Relaxed structures from a DFT study of Ti(CH3)2Cp2 adsorbed on Si/Ti-terminated Ti5Si3(0001)

They can include metastable forms and reference structures, such as a clean host or a free molecule. Learned potentials proposed many of the starting structures, and made any amorphous part.

A slab (C12H16Si36Ti55, net moment 2.7 μB), relaxed in rev-vdW-DF2 with the first 48 atoms held:
119
Lattice="12.894 0 0 -6.447 11.1665 0 0 0 27.5" pbc="T T F"
Si 6.447 0.807 6
Si 2.525 1.458 6
Si 10.369 1.458 6
Ti 0 1.858 6
Ti 4.838 2.793 6
Ti 8.056 2.793 6
Si 0 4.529 6
Si 3.922 5.18 6
Si 8.972 5.18 6
Ti 6.447 5.58 6
Ti -1.609 6.515 6
Ti 1.609 6.515 6
Si 6.447 8.251 6
Si -2.525 8.902 6
Si 2.525 8.902 6
Ti 0 9.303 6
Ti -4.838 10.237 6
Ti 4.838 10.237 6
Ti 4.298 0 7.276
Ti 8.596 0 7.276
Ti -2.149 3.722 7.276
Ti 2.149 3.722 7.276
Ti -4.298 7.444 7.276
Ti 4.298 7.444 7.276
Ti 1.609 0.929 8.552
Ti 11.285 0.929 8.552
Ti 6.447 1.864 8.552
Si 3.922 2.264 8.552
Si 8.972 2.264 8.552
Si 0 2.915 8.552
Ti 4.838 4.651 8.552
Ti 8.056 4.651 8.552
Ti 0 5.586 8.552
Si -2.525 5.987 8.552
Si 2.525 5.987 8.552
Si 6.447 6.637 8.552
Ti -1.609 8.373 8.552
Ti 1.609 8.373 8.552
Ti 6.447 9.308 8.552
Si -3.922 9.709 8.552
Si 3.922 9.709 8.552
Si 0 10.36 8.552
Ti 4.298 0 9.829
Ti 8.596 0 9.829
Ti -2.149 3.722 9.829
Ti 2.149 3.722 9.829
Ti -4.298 7.444 9.829
Ti 4.298 7.444 9.829
Ti -0.001 1.821 11.027
Ti -4.881 10.262 11.029
Ti 4.869 10.256 11.027
Si 6.45 0.782 11.077
Si 2.557 1.477 11.147
Si 10.34 1.475 11.098
Ti 4.872 2.81 11.085
Ti 8.03 2.808 11.087
Si 0 4.48 11.121
Si 3.902 5.191 11.079
Si 8.994 5.189 11.077
Ti 6.449 5.543 11.085
Ti -1.585 6.53 11.086
Ti 1.586 6.529 11.086
Si 6.446 8.214 11.147
Si -2.575 8.931 11.131
Si 2.567 8.926 11.121
Ti -0.001 9.274 11.086
Ti 4.348 0.035 12.532
Ti 8.567 0.04 12.533
Ti 2.199 3.742 12.538
Ti 10.696 3.727 12.533
Ti 4.305 7.391 12.538
Ti 8.59 7.384 12.532
Ti 11.426 0.848 13.437
Ti 6.457 1.845 13.474
Si -0.002 2.955 13.522
Ti 4.817 4.663 13.476
Ti 8.078 4.652 13.474
Ti 0.004 5.602 13.474
Ti -1.591 8.363 13.478
Ti 1.598 8.362 13.474
Si -3.876 9.682 13.489
Si 3.887 9.691 13.522
Ti 1.529 0.869 13.608
Ti 6.458 9.408 13.609
Si 3.956 2.28 13.686
Si 8.962 2.27 13.71
Si -2.483 6 13.711
Si 2.489 6.007 13.718
Si 6.45 6.601 13.686
Si 0.009 10.317 13.711
C 12.836 0.034 15.207
H 11.865 0.596 15.363
C 1.145 0.693 15.832
C 6.419 9.83 15.833
H 1.263 1.774 15.959
H 5.54 9.189 15.961
C -5.205 9.645 16.494
C -4.507 10.851 16.493
H 10.102 0.057 16.614
H 11.465 2.401 16.609
H -4.851 8.697 16.889
H -3.509 11.018 16.887
C 10.625 0.499 17.463
C 11.341 1.73 17.46
Ti -6.42 11.155 17.841
H 2.005 1.779 18.584
H 5.894 8.551 18.585
C -1.046 1.941 18.765
C 4.248 11.125 18.77
C 1.626 0.844 19.032
C 6.521 9.342 19.033
H 2.462 0.133 19.105
H -0.438 2.782 19.085
H 7.552 8.966 19.105
H 3.819 10.181 19.093
C 11.45 0.848 19.57
H 1.275 1.073 20.048
H 6.149 9.534 20.049
H 11.727 0.689 20.609

A slab (C12H16Si36Ti55, net moment 2.7 μB), relaxed in rev-vdW-DF2 with the first 48 atoms held:
119
Lattice="12.894 0 0 -6.447 11.1665 0 0 0 27.5" pbc="T T F"
Si 6.447 0.807 6
Si 2.525 1.458 6
Si 10.369 1.458 6
Ti 0 1.858 6
Ti 4.838 2.793 6
Ti 8.056 2.793 6
Si 0 4.529 6
Si 3.922 5.18 6
Si 8.972 5.18 6
Ti 6.447 5.58 6
Ti -1.609 6.515 6
Ti 1.609 6.515 6
Si 6.447 8.251 6
Si -2.525 8.902 6
Si 2.525 8.902 6
Ti 0 9.303 6
Ti -4.838 10.237 6
Ti 4.838 10.237 6
Ti 4.298 0 7.276
Ti 8.596 0 7.276
Ti -2.149 3.722 7.276
Ti 2.149 3.722 7.276
Ti -4.298 7.444 7.276
Ti 4.298 7.444 7.276
Ti 1.609 0.929 8.552
Ti 11.285 0.929 8.552
Ti 6.447 1.864 8.552
Si 3.922 2.264 8.552
Si 8.972 2.264 8.552
Si 0 2.915 8.552
Ti 4.838 4.651 8.552
Ti 8.056 4.651 8.552
Ti 0 5.586 8.552
Si -2.525 5.987 8.552
Si 2.525 5.987 8.552
Si 6.447 6.637 8.552
Ti -1.609 8.373 8.552
Ti 1.609 8.373 8.552
Ti 6.447 9.308 8.552
Si -3.922 9.709 8.552
Si 3.922 9.709 8.552
Si 0 10.36 8.552
Ti 4.298 0 9.829
Ti 8.596 0 9.829
Ti -2.149 3.722 9.829
Ti 2.149 3.722 9.829
Ti -4.298 7.444 9.829
Ti 4.298 7.444 9.829
Ti 0 1.81 11.029
Ti -4.871 10.257 11.027
Ti 4.868 10.256 11.027
Si 6.447 0.785 11.077
Si 2.558 1.476 11.147
Si 10.335 1.477 11.141
Ti 4.869 2.814 11.083
Ti 8.023 2.815 11.083
Si 0 4.472 11.13
Si 3.902 5.195 11.077
Si 8.992 5.195 11.079
Ti 6.447 5.552 11.088
Ti -1.583 6.529 11.086
Ti 1.585 6.528 11.084
Si 6.447 8.22 11.104
Si -2.568 8.927 11.124
Si 2.567 8.926 11.121
Ti 0 9.275 11.088
Ti 4.343 0.031 12.538
Ti 8.55 0.031 12.538
Ti 2.203 3.747 12.533
Ti 10.695 3.745 12.533
Ti 4.318 7.398 12.533
Ti 8.576 7.4 12.532
Ti 6.448 1.839 13.476
Si 0.002 2.965 13.501
Ti 4.83 4.669 13.471
Ti 8.067 4.671 13.473
Ti 0 5.608 13.476
Ti -1.6 8.37 13.482
Ti 1.592 8.366 13.472
Ti 6.447 9.477 13.454
Si -3.89 9.688 13.524
Si 3.888 9.685 13.521
Ti 1.53 0.892 13.607
Ti 11.372 0.891 13.584
Si 3.954 2.286 13.682
Si 8.941 2.286 13.681
Si -2.494 6.014 13.709
Si 2.493 6.014 13.711
Si 6.448 6.626 13.71
Si 0 10.316 13.723
C 6.439 11.114 15.205
H 6.438 9.982 15.396
H 10.699 0.276 15.818
C 1.158 0.68 15.823
C 11.717 0.675 15.806
H 2.159 0.252 15.918
C -0.714 1.782 16.602
C 0.678 1.784 16.604
H 7.282 8.424 16.863
H -4.233 9.549 16.878
H 3.72 9.602 17.037
H -1.359 2.519 17.075
H 1.317 2.514 17.093
C -5.157 9.267 17.408
Ti 6.379 10.958 17.715
C 4.26 9.907 17.932
H 9.985 0.833 18.287
H 5.47 8.09 18.406
H -4.877 8.898 18.407
H 2.314 0.851 18.528
C 4.162 11.163 18.594
C 5.175 9.104 18.657
C 1.371 0.687 19.074
H 1.044 1.648 19.5
C 5.655 9.866 19.747
C 5.028 11.137 19.711
H -4.879 11.159 19.903
H 11.653 0.789 20.402
H 6.404 9.546 20.465

A slab (C12H16Si36Ti55, net moment 3 μB), relaxed in rev-vdW-DF2 with the first 48 atoms held:
119
Lattice="12.894 0 0 -6.447 11.1665 0 0 0 27.5" pbc="T T F"
Si 6.447 0.807 6
Si 2.525 1.458 6
Si 10.369 1.458 6
Ti 0 1.858 6
Ti 4.838 2.793 6
Ti 8.056 2.793 6
Si 0 4.529 6
Si 3.922 5.18 6
Si 8.972 5.18 6
Ti 6.447 5.58 6
Ti -1.609 6.515 6
Ti 1.609 6.515 6
Si 6.447 8.251 6
Si -2.525 8.902 6
Si 2.525 8.902 6
Ti 0 9.303 6
Ti -4.838 10.237 6
Ti 4.838 10.237 6
Ti 4.298 0 7.276
Ti 8.596 0 7.276
Ti -2.149 3.722 7.276
Ti 2.149 3.722 7.276
Ti -4.298 7.444 7.276
Ti 4.298 7.444 7.276
Ti 1.609 0.929 8.552
Ti 11.285 0.929 8.552
Ti 6.447 1.864 8.552
Si 3.922 2.264 8.552
Si 8.972 2.264 8.552
Si 0 2.915 8.552
Ti 4.838 4.651 8.552
Ti 8.056 4.651 8.552
Ti 0 5.586 8.552
Si -2.525 5.987 8.552
Si 2.525 5.987 8.552
Si 6.447 6.637 8.552
Ti -1.609 8.373 8.552
Ti 1.609 8.373 8.552
Ti 6.447 9.308 8.552
Si -3.922 9.709 8.552
Si 3.922 9.709 8.552
Si 0 10.36 8.552
Ti 4.298 0 9.829
Ti 8.596 0 9.829
Ti -2.149 3.722 9.829
Ti 2.149 3.722 9.829
Ti -4.298 7.444 9.829
Ti 4.298 7.444 9.829
Ti -1.579 6.534 11.027
Ti 1.576 6.535 11.026
Ti 0 9.254 11.029
Si 6.447 0.75 11.129
Si 2.546 1.473 11.079
Si 10.349 1.473 11.078
Ti 0 1.83 11.088
Ti 4.864 2.807 11.086
Ti 8.031 2.806 11.084
Si 0 4.498 11.103
Si 3.879 5.205 11.124
Si 9.014 5.204 11.121
Ti 6.447 5.553 11.088
Si 6.447 8.229 11.077
Si -2.559 8.921 11.142
Si 2.558 8.921 11.146
Ti -4.87 10.259 11.083
Ti 4.869 10.259 11.083
Ti 4.248 0.023 12.533
Ti 8.649 0.024 12.533
Ti 2.129 3.677 12.532
Ti 10.765 3.676 12.533
Ti 4.343 7.475 12.538
Ti 8.55 7.475 12.538
Ti 1.62 0.949 13.474
Ti 11.277 0.947 13.471
Ti 6.447 1.886 13.477
Ti 4.848 4.648 13.481
Ti 8.038 4.643 13.472
Ti 0 5.754 13.453
Si -2.558 5.963 13.522
Si 2.557 5.965 13.522
Ti 6.448 9.283 13.476
Si 0.002 10.408 13.502
Ti -1.522 8.335 13.586
Ti 1.53 8.336 13.605
Si 3.953 2.292 13.708
Si 8.941 2.292 13.71
Si 0.001 2.904 13.711
Si 6.447 6.594 13.723
Si -3.952 9.73 13.682
Si 3.955 9.73 13.683
C -0.004 7.389 15.204
H -0.005 6.256 15.394
H -2.19 7.714 15.824
C -1.172 8.114 15.809
C 1.162 8.121 15.821
H 2.165 7.695 15.91
C -0.708 9.217 16.611
C 0.684 9.221 16.609
H 0.862 4.692 16.838
H 2.237 5.822 16.857
H -2.722 5.88 17.039
H 1.323 9.949 17.099
H -1.352 9.95 17.09
C 1.315 5.535 17.387
Ti -0.051 7.218 17.709
C -2.17 6.169 17.932
H -2.878 8.259 18.328
H -0.962 4.34 18.361
H 1.599 5.16 18.384
H 2.333 8.277 18.515
C -1.25 5.351 18.633
C -2.255 7.416 18.614
C 1.394 8.107 19.066
H 1.067 9.064 19.501
C -0.756 6.093 19.73
C -1.377 7.367 19.721
H 1.599 7.406 19.888
H 0.001 5.758 20.433
H -1.188 8.173 20.425

A slab (C12H16Si36Ti55, net moment 3 μB), relaxed in rev-vdW-DF2 with the first 48 atoms held:
119
Lattice="12.894 0 0 -6.447 11.1665 0 0 0 27.5" pbc="T T F"
Si 6.447 0.807 6
Si 2.525 1.458 6
Si 10.369 1.458 6
Ti 0 1.858 6
Ti 4.838 2.793 6
Ti 8.056 2.793 6
Si 0 4.529 6
Si 3.922 5.18 6
Si 8.972 5.18 6
Ti 6.447 5.58 6
Ti -1.609 6.515 6
Ti 1.609 6.515 6
Si 6.447 8.251 6
Si -2.525 8.902 6
Si 2.525 8.902 6
Ti 0 9.303 6
Ti -4.838 10.237 6
Ti 4.838 10.237 6
Ti 4.298 0 7.276
Ti 8.596 0 7.276
Ti -2.149 3.722 7.276
Ti 2.149 3.722 7.276
Ti -4.298 7.444 7.276
Ti 4.298 7.444 7.276
Ti 1.609 0.929 8.552
Ti 11.285 0.929 8.552
Ti 6.447 1.864 8.552
Si 3.922 2.264 8.552
Si 8.972 2.264 8.552
Si 0 2.915 8.552
Ti 4.838 4.651 8.552
Ti 8.056 4.651 8.552
Ti 0 5.586 8.552
Si -2.525 5.987 8.552
Si 2.525 5.987 8.552
Si 6.447 6.637 8.552
Ti -1.609 8.373 8.552
Ti 1.609 8.373 8.552
Ti 6.447 9.308 8.552
Si -3.922 9.709 8.552
Si 3.922 9.709 8.552
Si 0 10.36 8.552
Ti 4.298 0 9.829
Ti 8.596 0 9.829
Ti -2.149 3.722 9.829
Ti 2.149 3.722 9.829
Ti -4.298 7.444 9.829
Ti 4.298 7.444 9.829
Ti -1.579 6.533 11.027
Ti 1.576 6.535 11.027
Ti 0 9.254 11.028
Si 6.447 0.749 11.13
Si 2.545 1.473 11.079
Si 10.349 1.473 11.078
Ti 0 1.83 11.087
Ti 4.864 2.807 11.086
Ti 8.031 2.806 11.084
Si 0 4.498 11.105
Si 3.879 5.205 11.123
Si 9.014 5.204 11.12
Ti 6.447 5.553 11.088
Si 6.447 8.229 11.077
Si -2.559 8.921 11.141
Si 2.558 8.92 11.146
Ti -4.87 10.259 11.083
Ti 4.869 10.259 11.084
Ti 4.247 0.023 12.532
Ti 8.65 0.024 12.532
Ti 2.13 3.677 12.532
Ti 10.764 3.676 12.534
Ti 4.342 7.475 12.538
Ti 8.551 7.475 12.538
Ti 1.619 0.948 13.473
Ti 11.276 0.947 13.471
Ti 6.447 1.886 13.476
Ti 4.849 4.647 13.481
Ti 8.038 4.643 13.472
Ti 0 5.753 13.457
Si -2.558 5.963 13.524
Si 2.557 5.965 13.525
Ti 6.448 9.283 13.476
Si 0.002 10.41 13.497
Ti -1.521 8.335 13.583
Ti 1.528 8.335 13.606
Si 3.953 2.292 13.709
Si 8.941 2.292 13.71
Si 0.001 2.903 13.71
Si 6.447 6.594 13.722
Si -3.953 9.73 13.682
Si 3.955 9.73 13.683
C -0.009 7.394 15.208
H -0.011 6.264 15.403
H -2.196 7.73 15.821
C -1.177 8.126 15.806
C 1.158 8.127 15.821
H 2.156 7.695 15.927
C -0.711 9.247 16.581
C 0.681 9.245 16.586
H 0.74 4.708 16.925
H 2.145 5.799 16.867
H -1.354 9.996 17.037
H -2.779 5.97 17.122
H 1.321 9.982 17.062
C 1.232 5.555 17.432
Ti -0.079 7.282 17.734
C -2.218 6.283 18.001
H -2.891 8.397 18.32
H 1.531 5.207 18.433
H -1.043 4.45 18.499
H 2.334 8.311 18.492
C -2.28 7.555 18.636
C -1.311 5.476 18.731
C 1.396 8.178 19.054
H 1.098 9.154 19.468
C -1.399 7.535 19.741
C -0.8 6.251 19.797
H 1.59 7.494 19.892
H -1.194 8.364 20.412
H -0.049 5.93 20.513
